Simulation summary

- CsPbAsSe3 [P213]: r²SCAN+rVV10 mean atomic volume 37.1 A^3/atom
- NiAl2O5 [P4/mmm, tetragonal]: r²SCAN+U mean atomic volume 10.7 A^3/atom
- isokite (CaMg(PO4)F): r2SCAN mean atomic volume 11.4 A^3/atom
- Cr2RuS5 [P-1, triclinic]: r²SCAN+rVV10 mean atomic volume 16.4 A^3/atom
- MoAu5P4 [P2_1/m, monoclinic]: r²SCAN+rVV10 mean atomic volume 18.4 A^3/atom
- CaMnTiN3 [C2/m, monoclinic]: r2SCAN mean atomic volume 11.5 A^3/atom
- MnVO4 [Cm, monoclinic]: r²SCAN+U mean atomic volume 10.6 A^3/atom
- Li2BiIO5 [P1, triclinic]: r2SCAN mean atomic volume 13.4 A^3/atom
- TaCo4Ge4 [P21]: r2SCAN mean atomic volume 13.9 A^3/atom
- LaPdBi2 [P4/nmm, tetragonal]: r²SCAN+rVV10 mean atomic volume 27.1 A^3/atom
- Sr3NiO4 [I-43m, cubic]: r²SCAN+U mean atomic volume 15.1 A^3/atom
- Sr2ZrSe4 [P2_1/c, monoclinic]: r2SCAN mean atomic volume 28.2 A^3/atom